With LDA, we obtain for Sc4AlN5 (100) (C2/m, no. 12) (18.2 Å film) (remark: doubtful: it includes the strain energy of another functional's geometry) a specific surface energy of 3.67 J/m2.